First-principles data

According to rigid-ion Morse (force field), calcium zinc oxide (Ca₃ZnO₄) (space group #166) has an atomic volume of 12 Å³/atom.